1. TiMoN<sub>2</sub> in P-6m2: r²SCAN energy above the convex hull of competing phases 164 meV per atom, DOS at E<sub>F</sub> 0.44 per eV per atom
2. Ag<sub>2</sub>CdSiTe<sub>2</sub>Se<sub>2</sub> in C2: r2SCAN+rVV10 (remark: with spin-orbit coupling) energy above the convex hull of competing phases 61 meV per atom
3. MnSn2 in I4/mcm: r²SCAN (remark: with spin-orbit coupling) energy above the convex hull of competing phases 52 meV per atom
4. CsV<sub>2</sub>Br<sub>6</sub> in P-31m: r2SCAN+rVV10 energy above the convex hull of competing phases 59 meV per atom
5. PZT 60/40 in Cm: HSE06 (remark: with spin-orbit coupling) energy above the convex hull of competing phases 53 meV per atom
6. pentatungsten trisilicide in I4/mcm: r²SCAN (remark: with spin-orbit coupling) energy above the convex hull of competing phases 32 meV per atom
7. Pb<sub>2</sub>HfTiO<sub>6</sub> in I4mm: r²SCAN (remark: with spin-orbit coupling) energy above the convex hull of competing phases 35 meV per atom
8. Ca<sub>12</sub>Bi<sub>7</sub>Ge<sub>12</sub>SbO<sub>48</sub> in R-3: r2SCANh (remark: with spin-orbit coupling) energy above the convex hull of competing phases 63 meV per atom
9. Cu<sub>2</sub>Sn in P4/nmm: r²SCAN (remark: with spin-orbit coupling) energy above the convex hull of competing phases 41 meV per atom
10. magnesium indium telluride in I-4: r2SCAN+rVV10 energy above the convex hull of competing phases -11 meV per atom
11. AgCuZnSnTe<sub>4</sub> in I-4: r2SCAN+rVV10 energy above the convex hull of competing phases 22 meV per atom
12. Ta<sub>44</sub>PdB<sub>90</sub> in C2/m: r²SCAN (remark: with spin-orbit coupling) energy above the convex hull of competing phases 81 meV per atom
13. Cu<sub>16</sub>Hg<sub>8</sub>AuSi<sub>7</sub>Te<sub>24</sub>S<sub>8</sub> in P1: r2SCAN+rVV10 (remark: with spin-orbit coupling) energy above the convex hull of competing phases 66 meV per atom
14. Y<sub>2</sub>Zr<sub>2</sub>N<sub>3</sub> in R-3m: r²SCAN energy above the convex hull of competing phases 53 meV per atom, energy of cohesion 6.51 eV atom⁻¹, DOS at E<sub>F</sub> 0.50 per eV per atom
15. Ti<sub>5</sub>CO<sub>2</sub>N<sub>2</sub> in R-3m: r²SCAN energy above the convex hull of competing phases 114 meV per atom, energy of cohesion 6.64 eV atom⁻¹, DOS at E<sub>F</sub> 0.50 per eV per atom
16. neodymium oxide chloride in P4/nmm: r2SCAN+rVV10 energy above the convex hull of competing phases -203 meV per atom